* monoclinic BeZn2Te3 in #9: DFT (PBEsol) highest Γ-point phonon frequency of the simulation cell 455.9 cm⁻¹
* LaSbAs2O8 in I-4: HSE06 hybrid DFT highest Γ-point phonon frequency of the simulation cell 832.4 cm⁻¹
* Pb5SnS6 in C2/m: DFT (PBEsol) highest Γ-point phonon frequency of the simulation cell 234.1 cm⁻¹
* monoclinic HfZrTiSe5S in #8: rVV10 highest Γ-point phonon frequency of the simulation cell 296.0 cm⁻¹
* CsRbGeF4Br2 in I-4m2: DFT-LDA highest Γ-point phonon frequency of the simulation cell 566.6 cm⁻¹, energy relative to the composition-weighted average of Rb2GeF4Br2 and Cs2GeF4Br2 in their I4/mmm forms 4.937 meV atom⁻¹
* tetragonal Li3H2At in #139: r2SCAN meta-GGA highest Γ-point phonon frequency of the simulation cell 830.9 cm⁻¹
* AcLaTl2Se2S2 in P2/m: HSE06 hybrid DFT highest Γ-point phonon frequency of the simulation cell 226.3 cm⁻¹, energy relative to the composition-weighted average of AcLaTl2Se4 and AcLaTl2S4 in their P2/m forms 3.128 meV atom⁻¹
* MgGeAs2 in I-42d: HSE06 hybrid DFT highest Γ-point phonon frequency of the simulation cell 294.6 cm⁻¹
* YNaS2 in P2/m: DFT (PBEsol) highest Γ-point phonon frequency of the simulation cell 292.3 cm⁻¹
* CuAuZnGeS4 in I-4: PET-MAD-S 1.6 (machine-learned potential) highest Γ-point phonon frequency of the simulation cell 344.3 cm⁻¹
* RbNa2CuS2 in I4/mmm: DFT (PBEsol) highest Γ-point phonon frequency of the simulation cell 437.9 cm⁻¹
* rhombohedral CaFCl in #166: SevenNet-0+D3(BJ) (machine-learned potential) highest Γ-point phonon frequency of the simulation cell 314.4 cm⁻¹